Mg2MnGaN4 [Pmn21, #31] by PET-OMat-S (machine-learned potential) (remark: without LO-TO splitting) → highest optical phonon frequency at Γ 714 1/cm